First-principles data

We ran GGA-PBEsol on wurtz-stannite Ag₂CdSiS₄ (+0.8% (010) biaxial strain) (remark: without LO-TO splitting) and found that its highest zone-center phonon is 510 cm-1. When Mg2 Ni3 W1 in No. 123 is calculated with DFT-LDA, the formation energy is -0.09 eV/atom. When C2 Hf1 in No. 191 is calculated with HSE, the formation energy is 0.90 eV/atom. We ran r²SCAN on RbKCsRhH6 in P3m1 and found that its lowest optical phonon at the zone centre (negative if imaginary) is 32.22 cm⁻¹, its mean electronic relative permittivity is 2.546, its long-wavelength refractive index (mean over directions) is 1.596 and its birefringence (extraordinary less ordinary index) is 0.020. When Au1 Ga2 In1 La1 in No. 44 is calculated with PET-OMAD-S (machine-learned potential), the lowest optical phonon at the zone centre (negative if imaginary) is 38.90 cm⁻¹. We ran WC on ordered MgZn₀.₅Cd₀.₅PtO₄ in No. 44 and found that its calculated band gap is 0.90 eV. We ran r²SCAN on Ca4 Ga2 O13 Sc4 in No. 121 and found that its volume is 17.2 Å³/atom. When C1 Hf1 Nb1 S1 in No. 187 is calculated with GGA-PBEsol, the formation energy is -1.20 eV/atom.